DFT results

We ran PBEsol on ThPb3 intermetallic (Pm-3m, No. 221) and found that its clean-limit coherence length is 259 nm, its λ⟨ω²⟩ is 48 meV², its Fermi-surface variation of the superconducting energy gap Δ is 22 %, its intrinsic London penetration depth is 39 nm and its logarithmic average phonon frequency ω_log is 7.0 meV.
When PdTl4I2 (palladium thallium iodide) (I4/mmm, No. 139) is calculated with r²SCAN+rVV10, the average volume per atom is 35.6 Å^3/atom.
When zircon thorium orthogermanate is calculated with HSE06, the computed lowest direct bandgap is 5.99 eV.
We ran PET-OMat, quasi-harmonic to first order, on a structure that the potential relaxed and DFT didn't on La3ScO (lanthanum scandium oxide) (Pm-3m, No. 221) and found that its orientationally averaged coefficient of linear thermal expansion α at 300 K from a machine-learned interatomic potential is 11.9 10⁻⁶/K, its mean α_L (ML potential, 300–1000 K) is 12.5 10⁻⁶/K, its Grüneisen parameter γ at 300 K (MLIP) is 1.29, its thermal pressure coefficient αK_T at 300 K (MLIP) is 1.90 MPa/K, its MLIP-predicted coefficient of thermal expansion α_a at 300 K is 11.9 10⁻⁶/K and its coefficient of thermal expansion in the b direction at 300 K calculated with a machine learning interatomic potential is 11.9 10⁻⁶/K.
We ran HSE06 on CeZr2O6 (Immm) and found that its computed lowest direct bandgap is 3.85 eV.
We ran r²SCAN on Sc4Sn3 intermetallic (I-43d, No. 220) and found that its net magnetic moment μ is 0.00 μ_B/atom.
We ran r²SCAN+rVV10 on BaAg2O2 (barium silver oxide) (P6/mmm, No. 191) and found that its net magnetic moment μ is 0.00 μ_B/atom.
When BaNiGeN (P4/nmm, No. 129) (element: N) is calculated with a learned potential, harmonic, on a structure that the potential relaxed and DFT didn't, the wavenumber of the lowest-lying q = 0 optical phonon computed with an ML potential (negative for an unstable mode) is 71 1/cm, the MLIP highest zone-center phonon frequency without the non-analytical correction is 720 1/cm, the lowest cell-doubling zone-boundary phonon frequency (MLIP, imaginary modes shown as negative) is 41 1/cm, the most negative phonon frequency (MLIP, 0 if no imaginary modes) is 0 1/cm, the maximum phonon frequency (machine-learning potential) is 720 1/cm and the ⟨ω_ph⟩ (ML potential) is 206 1/cm.